compound & system & theory & remark & isotropic ¹³C hyperfine coupling constant [MHz] & ¹³C anisotropic hyperfine parameter b (A∥ = a + 2b) [MHz] & spin density integrated over the atom's Voronoi cell [electrons] \\
\hline
4H-carborundum & Al$_{Si}$–Be$_{Si}$ center, 4H polytype, charge -1, spin 1, on the hexagonal site of Si and the hexagonal site of Si, about C1 symmetry, nucleus: C with 3 Si at 1.86 to 1.88 Å and 1 Be at 1.90 Å, 3.2 Å from the atom with the most spin & DD-PBE0 on HSE06 geometries & the ground state is unsure & 23.0 & 10.8 & 0.242 \\
cubic diamond (carbon) & point defect Ga$_{C}$, charge +1, spin 1, about C3v symmetry, nucleus: C with 4 C at 1.51 to 1.56 Å, 1.51 Å from the atom with the most spin, mean of 6 alike & DD-PBE0 on HSE06 geometries & probably depends on the cell's size & -3.12 & 1.74 & 0.024 \\